Computed values

PBE+U gives Sr3FeNb2O9 (space group P-3m1) a lattice constant a of 5.730 Å and a lattice constant c of 7.032 Å. WC gives tetragonal NbWSi4 (space group No. 141) a density of states within about 0.4 eV of the Fermi level of 0.272 states/eV per atom. PW91 gives an atomically thin sheet of Ti3ZrTe4P2 (both in-plane lattice constants changed by +3%) a work function of 5.05 eV. PBE predicts that Cd6SeSTe4 (space group P3) (+1.2% uniaxial strain along [1-100]) has a mean electron effective mass of 0.06 electron masses. PBE gives L12 Au3Ni (space group Pm-3m) (at 2 GPa) a lowest optical phonon at the zone centre (negative if imaginary) of 85.10 cm⁻¹. r²SCAN+D3(BJ) gives tetragonal SnMgO2 (space group No. 99) (remark: doubtful) a hole mass (harmonic mean over directions) of 2.820 m_e. PBE+U gives monoclinic Ir2CoPtO6 (space group No. 10) a lattice constant a of 6.141 Å, a lattice constant b of 3.208 Å, a lattice constant c of 6.189 Å and a β of the conventional cell of 109.3 °. HSE06 gives trigonal GaCu2ScO4 (space group No. 164) (biaxially strained by +1.5% in the (0001) plane) a calculated smallest direct gap of 3.230 eV.